Simulation summary

According to r2SCAN+U, NaFe₂O₃ (P2₁/m) has a magnetic moment of 0.17 μ_B/atom.